DFT results

AgHgVO4 (Pnma, #62) by DFT-r2SCAN => bulk modulus 42 GPa
Y4N2Te3 (C2/m, #12) by DFT-r2SCAN => theoretical smallest direct band-gap energy Eg,dir 1.29 eV
HfTe5 (hafnium pentatelluride) (Cmcm, #63) by r²SCAN+D4 => E_f -0.5 eV atom⁻¹
RbKCuVSe4 (F222) by r²SCAN+rVV10 => net magnetization 0.0 μB/atom
AcO (R3m, #160) by r²SCAN+rVV10 (remark: the magnetic order is undecided) => net magnetization 0.0 μB/atom
Sr5Ga6O14 (P2_1/c, #14) by DFT-r2SCAN => atomic volume 15 Å3/atom
ZnBeSi2N4 (Pc, #7), (010) face by DFT-r2SCAN => specific surface energy 2.3 J m⁻²
Sr4AcAsSe4 (I4/m, #87) by r²SCAN+rVV10 => bulk modulus 49 GPa
ordered Mg0.75Cd0.25Te (P-43m, #215), (110) face, against: water by r²SCAN+rVV10 => semilocal ionization energy 6.01 eV, electron affinity Eea calculated with a semilocal XC functional 3.47 eV
Ca3BeV12O32 (P1, #1) by DFT-HSE06 (remark: the magnetic order is undecided) => saturation magnetic polarisation Js 0.07 T, magnetic energy difference ΔE = E_other − EFM (lowest-energy other order) 0.0 meV per magnetic atom
Sn2Te3 (R-3m, #166) by DFT-r2SCAN => atomic volume 33 Å3/atom
Co5Cu3Al8 (Pm-3m) by DFT-r2SCAN => atomic volume 12 Å3/atom
Ba3Ge2Te6 (R-3c) by DFT-HSE06 => atomic volume 40 Å3/atom
RuTa2O6 (P4_2/mnm, #136) by DFT-r2SCAN => D_calc 8.95 g cm⁻³, cohesion energy 6.85 eV atom⁻¹
LaGa6 (C2/m, #12), (021) face by DFT-r2SCAN => specific surface energy 0.8 J m⁻²
Ni4BiSb3 (P-6m2, #187) by DFT-r2SCAN => D_calc 9.51 g cm⁻³, signed distance to the hull of all other phases (positive above) 14 meV per atom, cohesion energy 3.74 eV atom⁻¹, D(EF) 0.48 per eV per atom